According to PBE, KNaH2 in P4/mmm has a theoretical energy band gap of 2.51 eV.